Simulation summary

Ni₂GaSb (Pmn2₁)
functional: PBEsol
cell length a: 3.665 angstrom
lattice parameter b: 5.519 angstrom
lattice parameter c: 5.834 angstrom
density ρ: 8.694 g/cm3
average nearest-neighbor distance: 2.421 angstrom
minimum interatomic distance: 2.382 angstrom

Hf₅VC₂N₄ (Cm), Ta-for-Hf substitution (site 3 of 5), 1 in 15
functional: PBEsol
cell length a: 10.51 angstrom
lattice parameter b: 3.179 angstrom
lattice parameter c: 8.912 angstrom
mean dopant–neighbour distance over the 6 closest atoms: 2.215 angstrom
atomic volume change ΔΩ/Ω0: -0.368 %

RuCoAl₂ (P4/mmm)
functional: PBEsol
cell length a: 2.919 angstrom
lattice parameter c: 5.806 angstrom
density ρ: 7.184 g/cm3
average nearest-neighbor distance: 2.510 angstrom
minimum interatomic distance: 2.496 angstrom

Hf2Sn2S7Te (Cm), Sb substituting for Hf, 1 in 4
functional: r2SCAN
cell length a: 12.88 angstrom
lattice parameter b: 7.531 angstrom
lattice parameter c: 7.424 angstrom
mean dopant–neighbour distance over the 5 closest atoms: 2.618 angstrom
atomic volume change ΔΩ/Ω0: 0.698 %

W₃Se₅S, Br-for-Se substitution (site 2 of 3) in a sheet, 1 in 20
functional: PBEsol
cell length a: 5.614 angstrom
distance between the outermost atomic planes: 3.546 angstrom
mean dopant–neighbour distance over the 3 closest atoms: 2.619 angstrom
change in the in-plane area per atom: -0.422 %

ordered Si₀.₅Sn₀.₂₅Ge₀.₂₅ (Pmm2)
functional: r2SCAN
cell length a: 4.085 angstrom
lattice parameter b: 12.31 angstrom
lattice parameter c: 5.757 angstrom

ordered Sn₀.₅Si₀.₅O₂ (Cmmm)
functional: LDA
cell length a: 6.231 angstrom
lattice parameter b: 6.385 angstrom
lattice parameter c: 2.940 angstrom
density ρ: 5.984 g/cm3
average nearest-neighbor distance: 1.827 angstrom
average distance between Si and its 6 nearest neighbours: 1.819 angstrom

TaNbCN (R3m)
functional: PBE
cell length a: 3.153 angstrom
lattice parameter c: 15.51 angstrom
density ρ: 11.19 g/cm3
average nearest-neighbor distance: 2.194 angstrom
minimum interatomic distance: 2.167 angstrom